According to GGA-PBEsol, Ba2 O6 Pb1 Zr1 (space group I4/m, tetragonal) has a lattice constant a of 5.942 Å, a lattice constant c of 8.495 Å, a density of 7.408 g/cm³ and a mean distance to the nearest neighbour of 2.228 Å. At the PET-OMat-S (machine-learned potential) level, Cu1 Ni1 Ru1 (space group Fmm2, orthorhombic) (remark: without LO-TO splitting) shows a highest zone-center phonon frequency of 246 cm⁻¹. According to GGA-PBEsol, GaNbO4 (space group Cmmm) has a density of 5.762 g/cm³, a mean distance to the nearest neighbour of 1.975 Å, a lattice constant a of 6.480 Å, a lattice constant b of 6.690 Å, a lattice constant c of 3.013 Å and a mean distance from the Ga site to its 6 nearest neighbours of 1.998 Å. According to GGA-PBE, Cd3 Mg1 Se2 Te2 (space group P3m1, trigonal) has a calculated smallest direct gap of 0.461 eV. At the r²SCAN level, Br3 Cs2 I3 Zr1 (space group R3m, rhombohedral) (+3% biaxial strain in the (0001) plane) shows a calculated band gap of 2.44 eV. According to HSE06@PBE, PbAs2S4 (space group Pnma) (at 3 GPa) has a calculated band gap of 1.16 eV. According to PET-OMat-S (machine-learned potential), ordered Ga0.25Al0.75Sb (space group R3m, rhombohedral) (+1.5% biaxial strain in the (0001) plane) has an energy relative to the unstrained cell of 4.441 meV/atom and a mean in-plane stress, positive in tension of 1.521 GPa. According to PBEsol+D3, Bi1 Sb3 Se1 Te5 (space group Cm, monoclinic) (-1% biaxial strain in the (001) plane) has a calculated smallest direct gap of 0.202 eV. At the PET-OMAD-S (machine-learned potential) level, Mg2CdIn2SiO8 (space group Cm) shows a volume of 12.0 Å³ per atom. According to r²SCAN, Al8 Fe4 Y1 (space group I4/mmm, tetragonal) has a density of states within about 0.4 eV of the Fermi level of 0.473 states/eV per atom, a spin polarisation near the Fermi level of -38.66 % and a largest spin moment on one atom of 1.905 μB. At the PBE+D3(BJ) level, Pt1 S4 Sn1 (space group C2/m, monoclinic) (+2% biaxial strain in the (100) plane) shows a lattice constant a of 12.26 Å, a lattice constant b of 3.687 Å, a lattice constant c of 6.381 Å, a density of 5.928 g/cm³, a mean distance to the nearest neighbour of 2.438 Å and a shortest distance from S to its first shell of neighbours of 2.398 Å. At the GGA-PBEsol level, Co3 Mn1 Nb2 (space group P63/mmc, hexagonal) shows a density of 9.313 g/cm³, a mean distance to the nearest neighbour of 2.482 Å, a lattice constant a of 4.748 Å, a lattice constant c of 7.627 Å and a mean distance from the Mn site to its 6 nearest neighbours of 2.360 Å. According to GGA-PBEsol, Cr1 Sb2 V1 (space group P-3m1, trigonal) has a formation energy of 0.08 eV per atom. According to GGA-PBEsol, Al1 Cu2 Ga1 O4 (space group P-3m1, trigonal) has a volume of 10.4 Å³ per atom. According to GGA-PBE, ordered GaAs0.25Sb0.75 (space group R3m, rhombohedral) (remark: doubtful: it includes the strain energy of another functional's geometry) has a formation energy of -0.17 eV per atom. At the GFN1-xTB (tight binding) level, As3 B6 N1 P2 (space group P3m1, trigonal) shows a volume of 11.6 Å³ per atom.